Relaxed structures from a DFT study of W on Si's site at the 90° Shockley partial in Si (Fd-3m)

They can include metastable forms and reference structures, such as a clean host or a free molecule. Learned potentials proposed many of the starting structures, and made any amorphous part.

The defect in the dipole's cell (Si575W, charge +1, net moment 1.1 μB), relaxed in r2SCAN:
576
Lattice="18.8602 -18.9094 0.0129 21.0645 18.9094 -0.0214 0 0 15.3992" pbc="T T T"
Si 19.634 -16.149 0.035
Si 21.825 -15.348 0.029
Si 15.056 -12.997 0.027
Si 21.734 -12.989 0.018
Si 17.283 -12.207 0.026
Si 23.921 -12.16 0.012
Si 10.548 -9.861 0.026
Si 17.257 -9.838 0.016
Si 23.899 -9.817 0.003
Si 19.484 -9.053 0.011
Si 12.783 -9.05 0.005
Si 19.521 -6.69 0.007
Si 8.259 -5.883 0.017
Si 15.071 -5.895 0.006
Si 34.795 -3.633 0.034
Si 8.184 -3.51 0.006
Si 15.171 -3.528 0.002
Si 3.677 -2.759 0.032
Si 17.445 -2.756 -0.002
Si 30.585 -2.728 0.017
Si 17.746 -0.406 0.006
Si 34.342 0.357 0.05
Si 20.263 2.747 -0.003
Si 33.978 2.713 0.035
Si 7.337 2.789 0.006
Si 13.744 2.893 0.013
Si 22.513 3.542 -0.005
Si 36.206 3.543 0.02
Si 15.953 3.603 0
Si 29.358 5.838 0.026
Si 16.015 5.939 0.003
Si 22.619 5.901 -0.002
Si 31.606 6.646 0.019
Si 18.225 6.707 -0.002
Si 24.862 6.677 0.001
Si 24.893 9.045 0.004
Si 18.247 9.054 0.005
Si 13.844 9.822 0.017
Si 20.455 9.846 0
Si 27.128 9.828 0.017
Si 13.813 12.155 0.041
Si 20.42 12.203 0.006
Si 27.103 12.205 0.008
Si 16.006 12.939 0.011
Si 22.63 12.992 0.004
Si 22.532 15.352 0.01
Si 18.094 16.11 0.021
Si 36.604 -0.453 0.055
Si 3.341 -0.4 0.097
Si 1.074 0.396 0.055
Si 7.627 0.427 0.081
Si 29.328 3.445 0.05
Si 13.349 0.611 0.26
W 31.809 -0.606 0.377
Si 11.135 0.615 1.257
Si 11.72 -3.424 1.809
Si 27.778 -0.45 1.825
Si 23.341 0.387 1.84
Si 10.576 2.866 1.76
Si 18.419 -12.985 1.948
Si 25.023 -12.956 1.922
Si 20.628 -12.196 1.941
Si 13.895 -9.855 1.937
Si 20.597 -9.838 1.932
Si 27.19 -9.812 1.897
Si 16.134 -9.057 1.943
Si 29.409 -9.082 1.913
Si 22.807 -9.04 1.929
Si 29.407 -6.758 1.911
Si 16.169 -6.681 1.941
Si 22.841 -6.688 1.921
Si 9.435 -6.634 1.937
Si 18.417 -5.904 1.933
Si 25.059 -5.907 1.908
Si 11.687 -5.823 1.874
Si 25.162 -3.555 1.903
Si 18.525 -3.54 1.933
Si 20.778 -2.75 1.917
Si 27.384 -2.786 1.917
Si 14.058 -2.701 1.907
Si 21.064 -0.399 1.899
Si 37.69 0.406 1.949
Si 23.629 2.738 1.904
Si 4.072 2.762 1.944
Si 16.967 2.754 1.93
Si 19.194 3.544 1.924
Si 25.922 3.486 1.899
Si 6.225 3.609 1.909
Si 12.711 3.728 1.917
Si 32.729 5.806 1.941
Si 19.298 5.9 1.923
Si 25.99 5.864 1.913
Si 12.733 6.035 1.924
Si 14.947 6.738 1.927
Si 21.521 6.695 1.922
Si 8.343 6.772 1.858
Si 28.267 9.031 1.941
Si 14.95 9.066 1.937
Si 21.556 9.056 1.927
Si 17.151 9.842 1.93
Si 23.78 9.845 1.926
Si 17.116 12.185 1.937
Si 23.755 12.211 1.931
Si 19.308 12.983 1.934
Si 25.978 13.008 1.933
Si 19.211 15.336 1.944
Si 21.395 16.143 1.933
Si 21.067 18.502 1.943
Si 16.312 -16.14 1.961
Si 18.518 -15.344 1.959
Si 13.899 -12.245 1.954
Si 9.43 -9.039 1.951
Si 31.583 -5.937 1.972
Si 31.53 -3.579 2.009
Si 4.831 -3.534 1.96
Si 33.732 -2.836 1.97
Si 7.056 -2.706 1.964
Si 14.53 -0.373 2.007
Si 4.472 0.414 2.016
Si 16.749 0.4 1.953
Si 30.438 2.559 1.972
Si 32.734 3.392 1.957
Si 28.249 6.631 1.96
Si 33.451 -0.492 2.148
Si 6.786 -0.34 2.116
Si 30.1 0.157 2.127
Si 11.231 -0.342 3.466
Si 26.597 0.349 3.696
Si 9.466 3.683 3.695
Si 26.091 -9.068 3.83
Si 26.098 -6.74 3.835
Si 12.793 -6.63 3.829
Si 28.312 -6.036 3.836
Si 21.754 -5.899 3.844
Si 28.339 -3.731 3.836
Si 21.865 -3.543 3.835
Si 24.095 -2.755 3.821
Si 10.658 -2.648 3.757
Si 24.356 -0.404 3.78
Si 20.276 2.746 3.843
Si 27.01 2.681 3.845
Si 13.683 2.781 3.823
Si 22.527 3.537 3.829
Si 15.9 3.552 3.849
Si 22.63 5.902 3.839
Si 9.448 6.009 3.76
Si 18.207 6.684 3.847
Si 24.876 6.681 3.834
Si 11.641 6.776 3.844
Si 18.237 9.035 3.85
Si 11.637 9.098 3.845
Si 24.911 9.059 3.844
Si 19.64 -16.143 3.886
Si 21.829 -15.342 3.88
Si 15.079 -12.984 3.875
Si 21.731 -12.99 3.867
Si 17.3 -12.197 3.873
Si 23.925 -12.193 3.857
Si 10.547 -9.87 3.87
Si 17.269 -9.835 3.864
Si 23.89 -9.849 3.85
Si 19.493 -9.052 3.858
Si 12.775 -9.029 3.854
Si 19.528 -6.692 3.852
Si 15.055 -5.869 3.864
Si 8.321 -5.802 3.87
Si 34.816 -3.608 3.901
Si 15.13 -3.492 3.867
Si 8.309 -3.387 3.862
Si 3.654 -2.764 3.876
Si 17.425 -2.743 3.858
Si 3.324 -0.404 3.885
Si 17.729 -0.394 3.911
Si 36.708 -0.405 3.904
Si 1.088 0.405 3.873
Si 13.43 0.424 3.899
Si 20.002 0.394 3.854
Si 34.014 2.767 3.878
Si 7.291 2.894 3.861
Si 29.353 3.367 3.923
Si 36.236 3.566 3.865
Si 29.369 5.786 3.892
Si 15.991 5.904 3.85
Si 31.607 6.635 3.865
Si 13.848 9.844 3.854
Si 20.445 9.835 3.852
Si 27.149 9.862 3.855
Si 13.826 12.177 3.87
Si 20.414 12.192 3.857
Si 27.146 12.255 3.852
Si 16.02 12.958 3.867
Si 22.62 12.986 3.854
Si 22.517 15.344 3.858
Si 18.113 16.14 3.873
Si 30.469 -2.861 3.997
Si 34.491 0.445 3.963
Si 7.694 0.603 4.132
Si 29.957 -0.598 4.455
Si 9.901 0.605 5.128
Si 27.744 -0.603 5.479
Si 10.442 2.85 5.628
Si 11.71 -3.433 5.742
Si 27.315 -2.881 5.737
Si 23.33 0.399 5.725
Si 25.886 3.518 5.747
Si 12.656 3.583 5.749
Si 8.355 6.748 5.71
Si 16.311 -16.14 5.822
Si 18.517 -15.346 5.815
Si 18.417 -12.987 5.803
Si 25.019 -12.944 5.796
Si 13.941 -12.198 5.799
Si 20.626 -12.201 5.795
Si 13.916 -9.824 5.779
Si 20.59 -9.845 5.786
Si 27.194 -9.828 5.751
Si 22.799 -9.055 5.775
Si 29.4 -9.064 5.782
Si 9.428 -9.046 5.794
Si 16.152 -9.043 5.786
Si 16.183 -6.676 5.779
Si 22.823 -6.707 5.772
Si 29.4 -6.741 5.784
Si 9.433 -6.645 5.791
Si 31.605 -5.997 5.824
Si 18.429 -5.902 5.776
Si 25.034 -5.936 5.759
Si 11.68 -5.83 5.767
Si 25.105 -3.598 5.756
Si 4.815 -3.547 5.792
Si 18.54 -3.543 5.77
Si 33.713 -2.796 5.807
Si 7.025 -2.706 5.779
Si 14.019 -2.696 5.816
Si 20.792 -2.749 5.762
Si 21.084 -0.4 5.764
Si 33.451 -0.43 5.833
Si 4.303 0.407 5.844
Si 16.593 0.404 5.836
Si 37.771 0.418 5.817
Si 16.955 2.747 5.774
Si 23.611 2.75 5.758
Si 4.072 2.773 5.795
Si 19.19 3.534 5.764
Si 32.856 3.525 5.82
Si 6.232 3.629 5.805
Si 12.7 5.929 5.753
Si 19.297 5.894 5.768
Si 25.977 5.886 5.763
Si 32.783 5.895 5.792
Si 28.235 6.649 5.785
Si 14.911 6.702 5.769
Si 21.523 6.686 5.764
Si 14.93 9.047 5.777
Si 21.556 9.047 5.772
Si 28.261 9.041 5.778
Si 17.143 9.815 5.773
Si 23.78 9.834 5.77
Si 17.121 12.158 5.778
Si 23.75 12.2 5.775
Si 19.308 12.982 5.784
Si 25.97 12.997 5.775
Si 19.22 15.339 5.794
Si 21.408 16.145 5.791
Si 21.145 18.513 5.807
Si 31.582 -3.676 5.868
Si 6.516 -0.373 5.894
Si 14.269 -0.335 5.943
Si 30.641 2.67 5.866
Si 31.248 0.363 6.144
Si 9.806 -0.374 7.315
Si 26.771 0.335 7.48
Si 10.407 -2.681 7.6
Si 24.455 -0.407 7.607
Si 27.022 2.694 7.642
Si 9.461 3.673 7.588
Si 9.438 5.995 7.637
Si 19.639 -16.147 7.745
Si 21.828 -15.346 7.734
Si 15.069 -12.99 7.731
Si 21.736 -12.988 7.721
Si 17.291 -12.199 7.728
Si 23.922 -12.161 7.713
Si 10.547 -9.858 7.724
Si 17.262 -9.833 7.718
Si 23.898 -9.818 7.704
Si 12.784 -9.048 7.705
Si 19.488 -9.05 7.711
Si 26.106 -9.038 7.676
Si 12.815 -6.663 7.679
Si 19.521 -6.688 7.707
Si 26.128 -6.698 7.685
Si 8.258 -5.882 7.715
Si 15.071 -5.894 7.706
Si 21.749 -5.899 7.697
Si 28.34 -5.932 7.703
Si 28.384 -3.587 7.702
Si 34.812 -3.638 7.703
Si 8.183 -3.509 7.706
Si 15.171 -3.528 7.701
Si 21.859 -3.539 7.693
Si 3.679 -2.758 7.737
Si 17.447 -2.755 7.695
Si 24.094 -2.75 7.676
Si 17.749 -0.406 7.701
Si 36.723 -0.411 7.731
Si 19.992 0.396 7.673
Si 34.515 0.375 7.729
Si 20.264 2.747 7.692
Si 34.013 2.712 7.748
Si 7.335 2.789 7.707
Si 13.743 2.892 7.71
Si 29.328 3.44 7.711
Si 22.513 3.54 7.683
Si 15.953 3.603 7.694
Si 36.223 3.554 7.733
Si 29.359 5.835 7.706
Si 16.014 5.94 7.693
Si 22.619 5.9 7.692
Si 11.644 6.737 7.675
Si 18.227 6.703 7.694
Si 24.862 6.676 7.689
Si 31.604 6.652 7.71
Si 18.25 9.049 7.698
Si 24.892 9.045 7.698
Si 11.642 9.059 7.678
Si 13.849 9.818 7.71
Si 20.457 9.844 7.699
Si 27.127 9.83 7.703
Si 13.828 12.15 7.736
Si 20.424 12.201 7.707
Si 27.102 12.206 7.701
Si 16.022 12.935 7.696
Si 22.632 12.992 7.705
Si 22.536 15.351 7.714
Si 18.106 16.133 7.714
Si 30.597 -2.861 7.828
Si 3.35 -0.398 7.817
Si 1.091 0.4 7.795
Si 7.62 0.426 7.784
Si 13.35 0.61 7.958
Si 31.135 -0.618 8.326
Si 11.135 0.613 8.954
Si 33.294 -0.619 9.45
Si 11.721 -3.422 9.508
Si 27.583 -0.422 9.527
Si 23.323 0.391 9.537
Si 10.577 2.864 9.458
Si 25.02 -12.961 9.624
Si 20.624 -12.2 9.643
Si 13.89 -9.86 9.638
Si 20.594 -9.842 9.634
Si 27.183 -9.823 9.597
Si 16.13 -9.061 9.644
Si 29.402 -9.102 9.613
Si 9.428 -9.034 9.647
Si 22.803 -9.043 9.629
Si 29.396 -6.784 9.612
Si 16.167 -6.684 9.641
Si 22.834 -6.691 9.622
Si 9.435 -6.632 9.636
Si 18.414 -5.906 9.633
Si 25.049 -5.909 9.609
Si 11.687 -5.821 9.573
Si 25.142 -3.556 9.606
Si 18.522 -3.541 9.632
Si 33.744 -2.908 9.643
Si 20.773 -2.751 9.615
Si 27.358 -2.783 9.627
Si 14.06 -2.7 9.606
Si 21.053 -0.399 9.597
Si 23.616 2.742 9.599
Si 4.072 2.759 9.649
Si 16.969 2.757 9.626
Si 32.718 3.388 9.649
Si 19.196 3.543 9.622
Si 25.903 3.497 9.585
Si 6.224 3.605 9.612
Si 12.711 3.725 9.615
Si 32.714 5.805 9.634
Si 19.298 5.9 9.622
Si 25.983 5.874 9.606
Si 12.734 6.032 9.622
Si 14.951 6.728 9.622
Si 21.523 6.692 9.62
Si 28.238 6.651 9.635
Si 8.339 6.763 9.558
Si 28.261 9.044 9.628
Si 14.957 9.052 9.628
Si 21.556 9.054 9.626
Si 17.156 9.833 9.623
Si 23.781 9.842 9.625
Si 17.123 12.173 9.626
Si 23.755 12.208 9.633
Si 19.309 12.985 9.633
Si 25.979 13.005 9.632
Si 19.208 15.338 9.638
Si 21.393 16.142 9.638
Si 16.309 -16.151 9.675
Si 18.514 -15.349 9.667
Si 18.415 -12.99 9.651
Si 13.89 -12.253 9.651
Si 31.592 -6.031 9.696
Si 4.832 -3.537 9.663
Si 7.055 -2.708 9.666
Si 14.535 -0.372 9.705
Si 4.472 0.412 9.734
Si 16.755 0.401 9.65
Si 37.663 0.394 9.703
Si 30.366 2.663 9.699
Si 21.05 18.498 9.679
Si 31.575 -3.709 9.753
Si 6.786 -0.342 9.823
Si 29.77 0.36 9.92
Si 11.235 -0.342 11.164
Si 26.512 0.38 11.434
Si 9.468 3.678 11.395
Si 26.087 -9.072 11.529
Si 26.091 -6.743 11.533
Si 12.792 -6.628 11.529
Si 28.307 -6.042 11.531
Si 21.745 -5.905 11.545
Si 28.335 -3.732 11.533
Si 21.85 -3.548 11.537
Si 24.075 -2.756 11.525
Si 10.66 -2.648 11.457
Si 24.297 -0.401 11.5
Si 34.12 0.309 11.524
Si 20.275 2.748 11.545
Si 26.963 2.713 11.547
Si 13.686 2.781 11.523
Si 22.526 3.538 11.532
Si 15.903 3.551 11.549
Si 22.629 5.903 11.54
Si 9.447 6.002 11.46
Si 18.208 6.686 11.548
Si 24.875 6.682 11.536
Si 11.64 6.764 11.543
Si 11.635 9.082 11.544
Si 24.91 9.059 11.545
Si 19.636 -16.15 11.591
Si 21.825 -15.346 11.583
Si 15.048 -13.021 11.573
Si 21.727 -12.994 11.568
Si 17.275 -12.221 11.572
Si 23.921 -12.197 11.558
Si 10.545 -9.864 11.569
Si 17.256 -9.853 11.564
Si 23.887 -9.852 11.55
Si 19.482 -9.063 11.558
Si 12.773 -9.028 11.553
Si 19.52 -6.701 11.552
Si 15.055 -5.868 11.564
Si 8.322 -5.803 11.571
Si 34.821 -3.649 11.577
Si 15.131 -3.491 11.567
Si 8.311 -3.388 11.562
Si 3.651 -2.769 11.58
Si 17.425 -2.742 11.559
Si 3.311 -0.41 11.601
Si 17.731 -0.392 11.613
Si 36.481 -0.434 11.574
Si 1.066 0.397 11.6
Si 13.434 0.424 11.598
Si 20.005 0.395 11.56
Si 33.947 2.691 11.564
Si 7.293 2.889 11.562
Si 29.276 3.477 11.615
Si 36.183 3.517 11.562
Si 15.993 5.903 11.551
Si 29.336 5.859 11.587
Si 31.598 6.642 11.56
Si 18.236 9.038 11.552
Si 13.858 9.792 11.558
Si 20.445 9.834 11.552
Si 27.149 9.861 11.554
Si 13.844 12.108 11.578
Si 20.411 12.192 11.558
Si 27.146 12.252 11.553
Si 16.021 12.925 11.558
Si 22.618 12.983 11.557
Si 22.513 15.341 11.561
Si 18.097 16.139 11.563
Si 30.483 -2.892 11.685
Si 7.702 0.6 11.834
Si 29.894 -0.629 12.072
Si 9.908 0.605 12.828
Si 27.702 -0.612 13.169
Si 10.445 2.849 13.328
Si 27.187 -9.837 13.449
Si 11.711 -3.433 13.442
Si 27.301 -2.895 13.433
Si 8.352 6.741 13.409
Si 16.278 -16.163 13.513
Si 18.493 -15.364 13.51
Si 18.401 -13.003 13.5
Si 25.017 -12.948 13.496
Si 13.924 -12.212 13.495
Si 20.613 -12.212 13.493
Si 20.583 -9.854 13.486
Si 13.907 -9.833 13.477
Si 16.144 -9.051 13.485
Si 22.792 -9.061 13.474
Si 29.393 -9.081 13.479
Si 9.428 -9.046 13.497
Si 29.388 -6.763 13.477
Si 16.179 -6.681 13.478
Si 22.817 -6.713 13.471
Si 9.434 -6.645 13.492
Si 31.597 -6.052 13.502
Si 18.425 -5.906 13.476
Si 25.028 -5.942 13.458
Si 11.681 -5.83 13.467
Si 4.816 -3.552 13.492
Si 25.091 -3.605 13.452
Si 18.536 -3.546 13.472
Si 33.71 -2.888 13.494
Si 20.787 -2.751 13.467
Si 7.026 -2.709 13.479
Si 14.02 -2.695 13.516
Si 21.077 -0.401 13.48
Si 4.313 0.405 13.54
Si 16.594 0.406 13.538
Si 23.321 0.401 13.459
Si 37.607 0.377 13.493
Si 16.956 2.749 13.477
Si 4.074 2.77 13.494
Si 23.603 2.752 13.468
Si 30.542 2.773 13.522
Si 19.191 3.536 13.467
Si 25.874 3.527 13.469
Si 32.814 3.502 13.5
Si 6.233 3.626 13.505
Si 12.659 3.581 13.45
Si 12.702 5.926 13.456
Si 19.296 5.896 13.471
Si 25.972 5.894 13.473
Si 32.762 5.881 13.489
Si 14.915 6.692 13.477
Si 21.524 6.685 13.467
Si 28.226 6.668 13.506
Si 14.934 9.032 13.491
Si 21.555 9.047 13.474
Si 28.257 9.053 13.488
Si 17.14 9.816 13.479
Si 23.781 9.832 13.473
Si 17.112 12.161 13.487
Si 23.75 12.198 13.476
Si 19.299 12.981 13.483
Si 25.971 12.992 13.477
Si 19.206 15.34 13.486
Si 21.393 16.144 13.489
Si 21.046 18.502 13.499
Si 31.566 -3.745 13.559
Si 33.262 -0.57 13.571
Si 6.523 -0.375 13.593
Si 14.269 -0.334 13.644
Si 30.878 0.459 13.847
Si 9.811 -0.375 15.014
Si 26.829 0.318 15.221
Si 10.408 -2.682 15.3
Si 24.489 -0.41 15.321
Si 9.463 3.674 15.287
Si 9.438 5.996 15.337
Si 26.108 -9.035 15.374
Si 12.814 -6.664 15.378
Si 26.134 -6.693 15.381
Si 21.75 -5.901 15.398
Si 28.349 -5.926 15.393
Si 28.407 -3.58 15.384
Si 21.862 -3.54 15.395
Si 24.1 -2.751 15.381
Si 19.986 0.396 15.383
Si 27.032 2.687 15.351
Si 11.644 6.737 15.376
Si 11.639 9.059 15.379
